Calculated properties

ZnAgZr$_{4}$ (P4/mmm, #123), point defect $\mathrm{Vac_{Zr}}^{×}$ (13-fold site), periodic cell with 24 atoms; r²SCAN+D3(BJ)-ATM+SOC; mean density of states in a window of roughly ±0.4 eV centred on E$_{F}$ 0.756 states/eV per atom
Zn$_{4}$Pt$_{2}$Sr (P4$_{2}$/mnm, #136); HISS; mean density of states in a window of roughly ±0.4 eV centred on E$_{F}$ 0.220 states/eV per atom
CuAu$_{2}$Pd$_{2}$ (C2/m, #12), point defect $\mathrm{Cd_{Pd}}$ (next to 7 Au, 3 Cu and 2 Pd), doped with 12.5% cadmium; AM05 (remark: doubtful: the average over energy may be far from the value at the Fermi level itself, and can even change the other way); mean density of states in a window of roughly ±0.4 eV centred on E$_{F}$ 0.424 states/eV per atom
TaW3S7Se (Cm), Sb substituting for S (site 2 of 7), 1 in 14; optB88-vdW; mean density of states in a window of roughly ±0.4 eV centred on E$_{F}$ 0.414 states/eV per atom
NiPdSr$_{2}$As$_{4}$ (Pm, #6), point defect $\mathrm{Ag_{Pd}}$, sublattice concentration 1/4; r²SCAN (remark: doubtful: the average over energy may be far from the value at the Fermi level itself, and can even change the other way); mean density of states in a window of roughly ±0.4 eV centred on E$_{F}$ 0.399 states/eV per atom
Ru$_{7}$ZnSi$_{8}$ (I4/mmm, #139), dopants on nearby sites; r²SCAN; mean density of states in a window of roughly ±0.4 eV centred on E$_{F}$ 0.247 states/eV per atom
AlTa$_{4}$C$_{3}$ MAX phase, point defect $\mathrm{Zr_{Al}}$, doped with 12.5% zirconium; r²SCAN; mean density of states in a window of roughly ±0.4 eV centred on E$_{F}$ 0.310 states/eV per atom
Al$_{4}$Au$_{2}$YSi (P4/nmm, #129), point defect $\mathrm{Al_{Au}}^{×}$ (8-fold site), periodic cell with 32 atoms; r²SCAN; mean density of states in a window of roughly ±0.4 eV centred on E$_{F}$ 0.234 states/eV per atom